Computed values

1. C14 TiCr2 [P63/mmc], (10-11) surface, ending in Cr over TiCr: r²SCAN work function φ 3.5 eV
2. BaCuScS3 [Cmcm], barium vacancy (V(Ba)): r2SCAN with HSE06 band edges (0/-) CTL above the VBM 0.03 eV, (0/-) CTL below the CBM 1.74 eV, (-/2-) CTL above the VBM 0.13 eV, (-/2-) CTL below the CBM 1.64 eV
3. 8H-zinc monosulfide, sulfur antisite on the zinc site (S(Zn)), site 2b at 1/3 2/3 0.75: r2SCAN with HSE06 band edges (2+/+) CTL above the VBM 0.30 eV, (2+/+) CTL below the CBM 3.08 eV, (+/0) CTL above the VBM 0.76 eV, (+/0) CTL below the CBM 2.63 eV, (0/-) CTL above the VBM 1.99 eV, (0/-) CTL below the CBM 1.40 eV
4. half-Heusler VRuSb [F-43m], substitutional nitrogen on the antimony site (N(Sb)): r2SCAN with HSE06 band edges number of unpaired spins in charge state +4 0.00, number of unpaired spins in charge state +3 1